We ran transition-state theory on r²SCAN+rVV10 on the reaction O-Sb(NMe2)2* + H2S → O-Sb(NMe2)(SH)* + HNMe2 (co-reactant's ligand exchange; following O-H* + Sb(NMe2)3 → O-Sb(NMe2)2* + HNMe2; the grafted Sb is bonded to one O of the surface) on α-cristobalite SiO2(101) with 4.9 single silanols per nm² (1.63 nm² cell) (remark: this method missed its lab check on barriers) and found that its base-10 logarithm of the rate constant (s⁻¹) at 300 °C, with the adsorbed state as the initial state is 9.6 and its base-10 logarithm of the rate constant (s⁻¹) at 400 °C, with the adsorbed state as the initial state is 9.9.